| compound | case | theory | remark | vertical photoionization energy (hole release from charge +1) [eV] |
|---|---|---|---|---|
| baddeleyite-type HfO2 | nickel dopant on a hafnium site, total spin moment of 1 μB in the +1 charge state and 2 μB in the 0 charge state | r²SCAN | the same atoms are lower as another defect; the spin is unsure; a lower electronic state was found; the host also self-traps holes; such energies were too low in their lab check | 1.42 |